{"compound": "Cd1 Na2 Se4 Si1", "space_group": "I-4, #82", "method": "r2SCAN+D3(BJ)", "hole mass (harmonic mean over directions) [m_e]": 1.081}
{"compound": "Pb4 Se2 Te3 Zn1", "space_group": "I-4m2, #119", "method": "r²SCAN", "hole mass (harmonic mean over directions) [m_e]": 0.569}
{"compound": "As2 Cu1 Mg2 O8", "space_group": "P-1, #2", "method": "r²SCAN", "remark": "doubtful", "hole mass (harmonic mean over directions) [m_e]": 3.349}
{"compound": "Ga5N4P", "space_group": "Imm2", "method": "HSE06", "remark": "doubtful", "hole mass (harmonic mean over directions) [m_e]": 0.340}
{"compound": "MgCdPbSiPAs3", "space_group": "P1", "method": "LAK", "hole mass (harmonic mean over directions) [m_e]": 0.162}
{"compound": "F2 Te1 Th1", "space_group": "Pmmn, #59", "method": "mBJ", "remark": "doubtful", "hole mass (harmonic mean over directions) [m_e]": 0.602}
{"compound": "BaGaAlS4", "space_group": "P4/nbm", "method": "PBEsol", "hole mass (harmonic mean over directions) [m_e]": 0.688, "shear modulus (Hill average) [GPa]": 19.00, "Young's modulus (Hill average) [GPa]": 48.24, "elastic constant C11 [GPa]": 59.37, "elastic constant C12 [GPa]": 17.46}
{"compound": "Al1 Ga1 In2 Te4", "space_group": "C2, #5", "method": "AM05", "hole mass (harmonic mean over directions) [m_e]": 0.335}
{"compound": "Ag1 Ca1 La1 S3", "space_group": "P21/m, #11", "method": "PBEsol", "hole mass (harmonic mean over directions) [m_e]": 0.932, "shear modulus (Hill average) [GPa]": 32.82, "Young's modulus (Hill average) [GPa]": 82.96, "Poisson's ratio (Hill average)": 0.264, "longitudinal speed of sound in a polycrystal [km/s]": 4.671}
{"compound": "RbLiHfF6", "space_group": "P312", "method": "r²SCAN", "remark": "doubtful", "hole mass (harmonic mean over directions) [m_e]": 6.182}
{"compound": "BaSrSe2O8", "space_group": "P-3m1", "method": "PBEsol", "remark": "doubtful", "hole mass (harmonic mean over directions) [m_e]": 2.874}
{"compound": "Bi3 I1 O4", "space_group": "P4/mmm, #123", "method": "r2SCAN+D4", "hole mass (harmonic mean over directions) [m_e]": 3.081}
{"compound": "ordered Mg0.5Hg0.5S", "space_group": "Cm, #8", "method": "PBEsol", "hole mass (harmonic mean over directions) [m_e]": 0.388, "shear modulus (Hill average) [GPa]": 16.71, "Young's modulus (Hill average) [GPa]": 45.74, "Poisson's ratio (Hill average)": 0.369, "longitudinal speed of sound in a polycrystal [km/s]": 3.996}
{"compound": "Mg2BeSTe2", "space_group": "Imm2", "method": "r²SCAN", "remark": "doubtful", "hole mass (harmonic mean over directions) [m_e]": 0.447}
{"compound": "Ca2 Se5 Zn3", "space_group": "R3m, #160", "method": "PBEsol", "hole mass (harmonic mean over directions) [m_e]": 0.399}
{"compound": "ordered MgS0.2Se0.8", "space_group": "I4/mmm, #139", "method": "BEEF-vdW", "remark": "doubtful", "hole mass (harmonic mean over directions) [m_e]": 0.410}
{"compound": "As1 Cl5 Fr2", "space_group": "I4mm, #107", "method": "r²SCAN", "hole mass (harmonic mean over directions) [m_e]": 2.878}
{"compound": "Ag2 Mg1 S4 Si1", "space_group": "I-4, #82", "method": "PBEsol", "hole mass (harmonic mean over directions) [m_e]": 1.097, "shear modulus (Hill average) [GPa]": 17.77, "Young's modulus (Hill average) [GPa]": 49.00, "elastic constant C11 [GPa]": 83.28, "elastic constant C12 [GPa]": 59.39}
{"compound": "Ba1 Ga2 Te4", "space_group": "P4/nbm, #125", "method": "HISS", "remark": "doubtful", "hole mass (harmonic mean over directions) [m_e]": 0.306}
{"compound": "Mg1 Pb4 Se5", "space_group": "R3m, #160", "method": "r²SCAN", "hole mass (harmonic mean over directions) [m_e]": 0.736}
{"compound": "As1 Ga5 N2 P2", "space_group": "Imm2, #44", "method": "EV93", "remark": "doubtful", "hole mass (harmonic mean over directions) [m_e]": 0.256}
{"compound": "Cs2 P2 Sn1", "space_group": "Ibam, #72", "method": "r²SCAN", "hole mass (harmonic mean over directions) [m_e]": 1.111}
{"compound": "O6 Sr3 W1", "space_group": "C2/m, #12", "method": "PBEsol", "hole mass (harmonic mean over directions) [m_e]": 2.478, "shear modulus (Hill average) [GPa]": 36.48, "Young's modulus (Hill average) [GPa]": 98.80, "highest zone-centre vibration of the computed cell [cm⁻¹]": 794.6, "Poisson's ratio (Hill average)": 0.354, "longitudinal speed of sound in a polycrystal [km/s]": 5.122}
{"compound": "Bi1 In1 Se1", "space_group": "P21/m, #11", "method": "rVV10", "hole mass (harmonic mean over directions) [m_e]": 0.379, "shear modulus (Hill average) [GPa]": 7.40, "Young's modulus (Hill average) [GPa]": 19.64, "Poisson's ratio (Hill average)": 0.328}
{"compound": "Ge1 In2 S6 Si1", "space_group": "Cm, #8", "method": "rVV10", "remark": "doubtful", "hole mass (harmonic mean over directions) [m_e]": 0.652}
{"compound": "Ag2 Al1 Ga1 S6 Zn2", "space_group": "P1, #1", "method": "r²SCAN", "hole mass (harmonic mean over directions) [m_e]": 1.190}
{"compound": "F1 Na2 Rb1 Te1", "space_group": "P4/mmm, #123", "method": "r²SCAN", "hole mass (harmonic mean over directions) [m_e]": 0.717}
{"compound": "ordered ZrSe0.75S1.25", "space_group": "Cm, #8", "method": "GFN1-xTB (tight binding)", "remark": "doubtful: it relaxed to a cell whose proportions differ from the given one's by over 8%", "hole mass (harmonic mean over directions) [m_e]": 0.640, "shear modulus (Hill average) [GPa]": 14.59, "Young's modulus (Hill average) [GPa]": 39.14, "Poisson's ratio (Hill average)": 0.341}
{"compound": "Cs2SrF4", "space_group": "I4/mmm", "method": "MS1", "remark": "doubtful", "hole mass (harmonic mean over directions) [m_e]": 6.001}
{"compound": "Li2TlGaS4", "space_group": "I-4", "method": "r²SCAN", "remark": "doubtful: two programs disagree under PBEsol", "hole mass (harmonic mean over directions) [m_e]": 0.874}
{"compound": "HgCd4S2Se3", "space_group": "R3m", "method": "r²SCAN", "hole mass (harmonic mean over directions) [m_e]": 0.204}
{"compound": "Ba2 Br1 Cl1 O2 Zn1", "space_group": "I4mm, #107", "method": "GAM", "hole mass (harmonic mean over directions) [m_e]": 0.871, "shear modulus (Hill average) [GPa]": 19.20, "Young's modulus (Hill average) [GPa]": 49.24, "elastic constant C11 [GPa]": 81.34, "elastic constant C12 [GPa]": 59.42}